Calculated properties

Formula  Space group  System  Functional  DOS within ~0.4 eV of EF [states/eV per atom]
ScGaSb2  #166  zinc-for-gallium substitution (ZnGa), 25% Zn doping  revTPSS  0.633